crystal & symmetry & method & shear modulus [GPa] & Young's modulus [GPa] \\
\hline
Cs2HgSbBr6 & Fm-3m & r2SCAN+rVV10 & 8 & 21 \\
Ca$_2$Cu$_3$ intermetallic & Cmcm & r²SCAN & 22 & 57 \\
barium strontium bismuth nitride (Ba$_3$Sr$_3$Bi$_2$N$_2$) & P6$_3$/mmc & r2SCAN+rVV10 & 32 & 75 \\
SnS2 & R-3m & r2SCAN+rVV10 & 22 & 55 \\
CaGa$_9$ZrO$_{15}$(BO$_3$) & P6$_3$/m & r²SCAN & 90 & 236 \\
La$_2$Al$_3$Sn intermetallic & P6/mmm & r²SCAN & 49 & 118 \\
Al2(CN2)3 & R-3c & r2SCAN+rVV10 & 56 & 145 \\
magnesium iron tantalum oxide (Mg$_2$FeTa$_2$O$_8$) & C2/c & r2SCAN+U & 65 & 171 \\
beryllium tungsten oxide (Be$_4$WO$_7$) & F-43m & r²SCAN & 119 & 300 \\
Mn7Co & Im-3m & r²SCAN & 58 & 143 \\
MnNi6As & Fm-3m & r²SCAN & 86 & 224 \\
zirconium gallium sulfide (Zr$_4$Ga$_2$S) & C2/m & r²SCAN & 57 & 149 \\
lanthanum bismuth selenide (La$_5$Bi$_4$Se) & Immm & r²SCAN & 31 & 78 \\
manganese vanadium oxide (Mn$_2$V$_3$O$_8$) & C2/m & r2SCAN+U & 48 & 131 \\
zirconium molybdenum germanide (ZrMoGe) & Pnma & r²SCAN & 97 & 245 \\
Y2CuAl3 & R-3m & r²SCAN & 58 & 142 \\